{"formula": "ordered In0.5Ga0.5Bi", "sg": "P4_2/nmc", "case": "(001) surface plane, 9.9 Å film", "xc": "rSCAN", "remark": "doubtful: it includes the strain energy of another functional's geometry", "surface energy per unit area [J/m^2]": 0.14}
{"formula": "Mn (elemental manganese)", "sg": "Fm-3m", "case": "(311) surface plane, 13.6 Å film", "xc": "DFT (r2SCAN)", "remark": "doubtful", "surface energy per unit area [J/m^2]": 3.54}
{"formula": "VGaC2", "sg": "P6_3mc", "case": "(11-20) surface plane, 6.6 Å film", "xc": "PET-MAD-S 1.6 (machine-learned potential)", "surface energy per unit area [J/m^2]": 1.92}
{"formula": "LiCuO2", "sg": "C2/m", "case": "(100) surface, 10.0 Å film", "xc": "SevenNet-0 (machine-learned potential)", "surface energy per unit area [J/m^2]": 0.18}